{"compound": "CrPt12V3", "space_group": "Im-3m", "method": "SCAN+rVV10", "remark": "doubtful: it includes the strain energy of another functional's geometry", "excess enthalpy over a mechanical mixture of Pm-3m VPt3 and Pm-3m CrPt3 [meV atom⁻¹]": -10.50}